Calculations on polar orthorhombic (Pca21) HfO2 with Ho on 18.8% of the cation sites and compensating vacancies on 4.69% of the O sites (stress-free, one quasi-random Hf26Ho6O61 cell) with r2SCAN+rVV10 (remark: the polar phase is strongly distorted) yield a volume per cation site of 33.96 Å³ and a mean polar displacement of the anions from their fluorite sites of 0.168 Å.